First-principles data

r2SCAN meta-GGA run on GaAl4Sb5 [Imm2] finished: r2SCAN Eg w/o SOC = 1.30 eV [lab value: Al0.8Ga0.2Sb (alloy, F-43m): band gap = 1.49 eV (300 K, cast ingot, p-type 8.6e17 to 2.8e18 cm-3, optical)]
r2SCAN meta-GGA run on C3H10Cl2N2Pd [Pbcm, No. 57] finished: r2SCAN Eg w/o SOC = 1.83 eV
r2SCAN meta-GGA run on C18H28N2O2 [P-1, No. 2] finished: r2SCAN Eg w/o SOC = 3.44 eV
r2SCAN meta-GGA run on C10H13ClN2O3S [P21, No. 4] finished: r2SCAN Eg w/o SOC = 3.90 eV
r2SCAN meta-GGA run on BiSbI6 [C2] finished: r2SCAN Eg w/o SOC = 2.30 eV
r2SCAN meta-GGA run on chalcopyrite lithium indium diselenide finished: r2SCAN Eg w/o SOC = 2.16 eV [lab value: LiInSe2 (Pna21): band gap = 2.85 eV]
r2SCAN meta-GGA run on C7H10Cl3NO4 [P31, No. 144] finished: r2SCAN Eg w/o SOC = 4.42 eV
r2SCAN meta-GGA run on Na2LiTlCl6 [R3, No. 146] finished: r2SCAN Eg w/o SOC = 3.05 eV
r2SCAN meta-GGA run on KPaGeO5 [C2/c, No. 15] finished: r2SCAN Eg w/o SOC = 3.67 eV
r2SCAN meta-GGA run on RbNa2SbCl6 [R3] finished: r2SCAN Eg w/o SOC = 3.92 eV
r2SCAN meta-GGA run on Y2OSeF2 [P63/m, No. 176] finished: r2SCAN Eg w/o SOC = 3.35 eV
r2SCAN meta-GGA run on SrWN3 [C2/m, No. 12] finished: r2SCAN Eg w/o SOC = 1.57 eV